When In4P2AsSb (Pmm2) (+2.25% uniaxial strain along [010]) is calculated with DFT (PBE), the energy difference ΔE with respect to the unstrained lattice is 2.827 meV atom⁻¹ and the applied uniaxial stress (σ > 0 for tension) is 1.428 GPa.

When HfO2 (P42/nmc) (+3% biaxial strain in the (110) plane, other dimensions held) is calculated with DFT (PBE), the energy difference ΔE with respect to the unstrained lattice is 23.10 meV atom⁻¹ and the ⟨σ∥⟩ (tension positive) is 10.54 GPa.

We ran GFN1-xTB (tight binding) on zinc-blende aluminum phosphide (+3% biaxial strain in the (111) plane) and found that its energy difference ΔE with respect to the unstrained lattice is 16.36 meV atom⁻¹ and its ⟨σ∥⟩ (tension positive) is 3.943 GPa.

We ran DFT (PBE) on AlGa2P3O12 (C2) (+3% uniaxial strain along [010]) and found that its energy difference ΔE with respect to the unstrained lattice is 1.692 meV atom⁻¹ and its applied uniaxial stress (σ > 0 for tension) is 1.587 GPa.

When rhombohedral H3Cu2O3Cl (R-3m) (+0.8% biaxial strain in the (10-10) plane) is calculated with MACE-MPA-0 (machine-learned potential), the energy difference ΔE with respect to the unstrained lattice is 0.266 meV atom⁻¹ and the ⟨σ∥⟩ (tension positive) is 0.505 GPa.

When hexagonal MnFeGe (P63/mmc) (+0.5% biaxial strain in the (0001) plane) is calculated with CHGNet 0.3.0 (machine-learned potential), the energy difference ΔE with respect to the unstrained lattice is 0.563 meV atom⁻¹ and the ⟨σ∥⟩ (tension positive) is 1.472 GPa.

We ran DFT (PBEsol) on HfZr2TiO8 (C222) (+3% shear strain between [010] and [100]) and found that its energy difference ΔE with respect to the unstrained lattice is 0.925 meV atom⁻¹ and its shear stress is 0.768 GPa.

We ran SevenNet-l3i5 (machine-learned potential) on tetragonal barium titanate (P4mm) (-2% uniaxial strain along [100]) and found that its energy difference ΔE with respect to the unstrained lattice is 3.027 meV atom⁻¹ and its applied uniaxial stress (σ > 0 for tension) is -3.542 GPa.

We ran PET-OMat-S (machine-learned potential) on 51R-silicon carbide (+4.5% biaxial strain in the (0001) plane) and found that its energy difference ΔE with respect to the unstrained lattice is 67.15 meV atom⁻¹ and its ⟨σ∥⟩ (tension positive) is 20.69 GPa.

When B2 ruthenium aluminide (+1.2% uniaxial strain along [001]) is calculated with SevenNet-l3i5 (machine-learned potential), the energy difference ΔE with respect to the unstrained lattice is 1.394 meV atom⁻¹ and the applied uniaxial stress (σ > 0 for tension) is 2.711 GPa.

We ran rigid-ion Morse (force field) on trigonal ordered Mg0.25Zn0.75O (P3m1) (+1% biaxial strain in the (0001) plane, other dimensions held) and found that its energy difference ΔE with respect to the unstrained lattice is 2.360 meV atom⁻¹ and its ⟨σ∥⟩ (tension positive) is 3.156 GPa.

We ran DFT (PBE) on RbCaInP2 (P-4m2) (+2.4% biaxial strain in the (001) plane, other dimensions held) and found that its energy difference ΔE with respect to the unstrained lattice is 7.641 meV atom⁻¹ and its ⟨σ∥⟩ (tension positive) is 1.367 GPa.